Computed values

1. α-Al2O3, complex formed by a substitutional Hf impurity at the Al site and an interstitial H atom, charge -2, atom: O with 2 Al at 1.75 to 1.79 Å and 1 Hf at 2.10 Å, 2.1 Å from the defect: HSE06 ΔSCF on r2SCAN geometries (remark: such values missed their lab check) core-level O 1s binding-energy shift (relative to the perfect crystal) -1.99 eV
2. amorphous In-Ga-Zn oxide (In:Ga:Zn = 1:3:2), O atom (neighbours Ga at 1.82 Å (which has 4 O), Ga at 1.88 Å (4 O), Zn at 1.96 Å (3 O); 2.97 Å from the defect) at an O vacancy (charge 0; the missing O was bonded to 1 In and 2 Zn; nearest metals Zn at 1.8 Å, In at 1.8 Å, Zn at 1.8 Å, In at 3.4 Å and In at 3.4 Å): r2SCAN ΔSCF (remark: not checked against measurements; a learned potential made the glass) core-level O 1s binding-energy shift (relative to its element's mean in the defect-free film) 0.22 eV
3. clean W(110) surface, O atom (in CH3O; bonded to C, and to W of the surface) of reacted Si(nPr)(OMe)3 (split into C5H13O2Si (on W) and CH3O (on W)), surface coverage 0.67 nm⁻²: PBEsol ΔSCF on r2SCAN+rVV10 geometries (remark: not checked against measurements; other products may be lower) core-level O 1s binding-energy shift (relative to O bonded to C and Si in gaseous Si(nPr)(OMe)3, after adding the adsorbate-free surface's work function) -1.76 eV
4. Si(001)/SiO2/Hf0.5Zr0.5O2 stack, O atom (bonded to 2 Si at 1.63 to 1.65 Å with an angle of 166°; 4.7 Å from the defect's centre; 2.6 Å into the amorphous SiO2 from the Si/SiO2 interface at the channel's lower face) at an O vacancy (charge 0; 0.9 Å into the amorphous Hf0.5Zr0.5O2 from the SiO2/Hf0.5Zr0.5O2 interface nearest the channel's lower face) in a stack: r2SCAN ΔSCF on HSE06 geometries (remark: atoms' shifts narrowly missed their lab check; one small model of the interface) core-level O 1s binding-energy shift (relative to the mean line inside the amorphous SiO2 on the channel's upper face without the defect) -0.03 eV
5. hexagonal La2O3 [P-3m1], Y on La's site next to a vacancy of La, charge -3, atom: O with 1 Y at 2.19 Å and 2 La at 2.28 Å, 2.2 Å from the defect: PBEsol ΔSCF on r2SCAN geometries (remark: such values missed their lab check) core-level O 1s binding-energy shift (relative to the same site in the perfect crystal) -0.64 eV, core-level O 1s binding-energy shift (relative to the mean over O's sites in the perfect crystal) -0.51 eV
6. amorphous Al2O3 sandwiched between TaN(001) electrodes with 4.8 additional O atoms/nm², O atom (bonded to 3 Al at 1.75 to 1.80 Å; 2.6 Å from the defect's centre; 4.3 Å into the amorphous Al2O3 from the electrode's outer plane) at interstitial F (2.0 Å into the amorphous Al2O3 from the electrode's outer plane) in a stack: LAK ΔSCF on r2SCAN geometries (remark: atoms' shifts narrowly missed their lab check; one small model of the interface; the stack has a lower, rebuilt form) core-level O 1s binding-energy shift (relative to the same atom without the defect) 0.35 eV
7. amorphous HfO2 between W(110) electrodes with 6.2 more O per nm², added O atom (bonded to 3 W at 2.03 to 2.08 Å; 1.3 Å outside the electrode's outer plane) at interstitial O (1.3 Å outside the electrode's outer plane) in a stack: PBEsol ΔSCF on r2SCAN geometries (remark: atoms' shifts narrowly missed their lab check; one small model of the interface; the stack has a lower, rebuilt form; includes a wider rearrangement of the stack; the shift's zero is unsure by a few tenths of an eV) core-level O 1s binding-energy shift (relative to the mean line 3 to 5.5 Å from the metal in the amorphous HfO2 without the defect) -0.40 eV, initial-state part of the O 1s shift (relative to the mean line 3 to 5.5 Å from the metal in the amorphous HfO2 without the defect) 0.50 eV, final-state (screening) part of the O 1s shift (relative to the mean line 3 to 5.5 Å from the metal in the amorphous HfO2 without the defect) -0.90 eV
8. non-crystalline In-Ga oxide of metal composition In:Ga = 1:1, O atom (neighbours Ga at 1.90 Å (which has 4 O), Ga at 1.93 Å (4 O), Ga at 1.98 Å (5 O); 2.38 Å from the defect) at an O vacancy (charge 0; the missing O was bonded to 3 Ga; nearest metals Ga at 1.5 Å, Ga at 1.6 Å, Ga at 2.4 Å, In at 3.4 Å and Ga at 3.4 Å): r2SCAN ΔSCF (remark: not checked against measurements; a learned potential made the glass) core-level O 1s binding-energy shift (relative to its element's mean in the defect-free film) 0.68 eV
9. amorphous oxide with a metal composition of In:Ga:Zn = 1:2:1, O atom (neighbours Zn at 1.94 Å (which has 4 O), Ga at 1.99 Å (4 O), In at 2.10 Å (4 O), Zn at 2.11 Å (5 O); 2.41 Å from the defect) at an O vacancy (charge +2; the missing O was bonded to 1 In, 1 Ga and 1 Zn; nearest metals Zn at 2.5 Å, In at 2.8 Å, Ga at 2.9 Å, Ga at 3.2 Å and Zn at 3.3 Å): HSE06 ΔSCF on r2SCAN geometries (remark: not checked against measurements; a learned potential made the glass; without the cell's charged background, about 0.2 eV higher per unit of positive charge) core-level O 1s binding-energy shift (relative to its element's mean in the defect-free film) 0.52 eV
10. (2×1)-reconstructed Si(100) surface with each dimer atom capped by one H, O atom (in C5HCuF6O2; bonded to C and Cu; one of 2 alike) of the adsorbed product of the step Si-H* + Cu(hfac)2 → Si-Cu(hfac)* + Hhfac, surface coverage 0.85 nm⁻²: r2SCAN ΔSCF on r2SCAN+rVV10 geometries (remark: not checked against measurements; the product may have lower forms; less sure, as electrons probably drifted into a level that the hole pulls down) core-level O 1s binding-energy shift (relative to O bonded to 2 H in gaseous H2O) -3.57 eV, final-state (screening) part of the O 1s shift (relative to O bonded to 2 H in gaseous H2O) -4.16 eV
11. non-crystalline In-Zn oxide of metal composition In:Zn = 1:3, O atom (neighbours Zn at 1.81 Å (which has 3 O), Zn at 1.88 Å (4 O), Zn at 2.06 Å (4 O), Zn at 2.07 Å (4 O); 2.76 Å from the defect) at an O vacancy (charge +2; the missing O was bonded to 1 In and 3 Zn; nearest metals Zn at 2.4 Å, In at 2.4 Å, Zn at 2.5 Å, Zn at 2.7 Å and Zn at 2.9 Å): HSE06 ΔSCF on r2SCAN geometries (remark: not checked against measurements; a learned potential made the glass; without the cell's charged background, about 0.2 eV higher per unit of positive charge) core-level O 1s binding-energy shift (relative to its element's mean in the defect-free film) 0.71 eV
12. non-crystalline Ga-Zn oxide of metal composition Ga:Zn = 1:1, O atom (neighbours Ga at 1.80 Å (which has 4 O), Zn at 1.98 Å (4 O), Ga at 2.02 Å (5 O)), pristine structure from quench run 6: HSE06 ΔSCF on r2SCAN geometries (remark: not checked against measurements; a learned potential made the glass) core-level O 1s binding-energy shift (relative to its element's mean in the defect-free film) -0.59 eV